DFT results

one-shot HSE06 on r2SCAN+rVV10 orbitals and geometries gives a free-standing (100) film of 6 cation layers cut from cubic (fluorite, Fm-3m) CeO2 (with 1 × (O replaced by NH) on each face per 29 Å² cell) (remark: not checked against measurements; sensitive to the arrangement of H) a change in ionization potential relative to the bare film (from the bulk VBM, averaged over both surfaces) of -0.71 eV.

r2SCAN ΔSCF on r2SCAN+rVV10 geometries predicts that an O atom (in C5H13O2Si; bonded to C and Si, and to Hf of the surface; one of 2 alike) of the adsorbed product of the step O-H* + Si(nPr)(OMe)3 → O-Si(nPr)(OMe)2* + MeOH on hydroxylated monoclinic HfO2(-111) surface (2.3 terminal OH/nm², 2.3 bridging OH/nm²) (θ = 0.76 nm⁻²) (remark: not checked against measurements; the product may have lower forms) has a core-level O 1s binding-energy shift (relative to O bonded to C and Si in gaseous Si(nPr)(OMe)3) of -0.45 eV.

r2SCAN with HSE06 band edges predicts that Zn-site W in tetragonal Zn2SnO4 (space group P4_122, #91) (Wyckoff 4a site, 6-fold coordinated by O, mean neighbour distance 2.13 Å) (remark: a lower state may be missing; spin-orbit coupling matters here, and is left out; less sure for a partly filled d or f shell; an unsure finite-size correction; the host's gap may be too narrow) has a (+4/+3) CTL above the VBM of 1.32 eV, a (+4/+3) CTL below the CBM of 1.95 eV, a (+3/+2) CTL above the VBM of 2.23 eV and a (+3/+2) CTL below the CBM of 1.04 eV.

PW6B95-D3(BJ)//ωB97X-D3(BJ) predicts that the gas-phase protolysis WH2Cp2 + PH3 → WH2(PH2)Cp + CpH (remark: the same calculation in ωB97M-V missed its lab check on activation energies) has a ΔH_TS (298 K, singlet, step 1 of 2, vs. separated reactants) of 169.1 kJ mol⁻¹.

r2SCAN gives a regular C-C bond with added NH near the interface of SiO2 on the polar faces of 4H-SiC (model 4) (1.1 Å into the 4H-SiC from interface 1, the Si face, (0001), of 4H-SiC against SiO2) (remark: one site in one model; one charge is only metastable; a lower structure may be missing; the defect moves or rebonds away from this site; its depth differs with its charge; the same calculation in HSE06 missed its lab check) a +2/+1 CTL referenced to the 4H-SiC VBM of -0.64 eV.

B3LYP-D4/C-PCM predicts that the intermediate in the aqueous oxidation of the Si-H bond of SiH(SiH3)2-H (a cluster model of silicon) by HO2⁻ (no further explicit waters, etchant at 1 mol/L, multistep oxidation; at this point: adduct) has a distance between the central Si and the leaving H of 1.583 Å, an internuclear separation R(Si–O) of the new bond of 1.880 Å and a bond angle between the newly attached and departing groups of 173 °.

PBEsol gives the band of the rock of SH2 bonded to Zn (mixed with the wag of SH2 bonded to Zn; the lower in wavenumber of 2 such; one mode per cell) at the reacting site after the step S-H* + HfCl4 → S-HfCl3* + HCl on zinc-blende ZnS(110), with one H2S for each top Zn, a third of them split into SH and H (1.2 nm² cell) (remark: not checked against measurements; the product may have lower forms) an out-of-plane IR intensity per cell of 0.2 km/mol.

r2SCAN on HSE06 geometries gives vanadium (V, which isn't a vacancy) on Si's site in Si2N2O (space group Cmc21) (charge 0, spin 1/2, about C1 symmetry, nucleus: Si with 1 O at 1.62 Å and 3 N at 1.72 Å, 3.03 Å from the atom with the most spin, mean of 2 alike) a Voronoi spin population of the atom of 0.009 electrons.